Simulation summary

We ran HSE06+D3(BJ)//r2SCAN+rVV10 on a supported Pd cluster of 4 atoms on α-SiO2(101) (cristobalite) with 4.9 single SiOH/nm² (lowest-lying isomer found, unreacted with the support) (remark: the same calculation in r2SCAN+rVV10 missed its lab check; may include a change of the surface itself) and found that its binding energy per atom relative to isolated adatoms (positive = bound) is 0.76 eV, its E_bind per atom, free-atom reference (positive = stable) is 1.74 eV and its energy to split into supported clusters of 2 and 2 atoms is 2.31 eV.
We ran r2SCAN + T-matrix on Sb on In's site in ZnInGaO4 (R3m) (ordered model, charge +2) (remark: not checked against measurements; the defect's scattering is probably a little low; a weak resonance can come from the cell's size; the real, disordered material conducts heat much less well) and found that its phonon-scattering resonance frequency f_res is 2.5 THz.
We ran DFT-r2SCAN on a substitutional boron impurity complexed with a vacancy in Si (total magnetic moment 1 μB for q = 0 and 2 μB for q = -1) (remark: the spin is unsure) and found that its mass-weighted atomic displacement between the relaxed 0 and -1 charge states is 2.85 amu^½ Å and its maximum atomic displacement between charge states 0 and -1 is 0.24 angstrom.
We ran r2SCAN+rVV10 on tetragonal P42/nmc Hf0.5Zr0.5O2 with Lu and Ta substituting 3.12% and 3.12% of the cations, respectively (stress-free, Hf15Zr15LuTaO64 SQS supercell, one configuration) and found that its ECN of Lu is 7.5, its mean bond distance of Lu to its bonded neighbours is 2.263 angstrom, its ECN of Hf is 6.6, its mean bond distance of Hf to its bonded neighbours is 2.140 angstrom, its ECN of Zr is 6.7 and its mean bond distance of Zr to its bonded neighbours is 2.152 angstrom.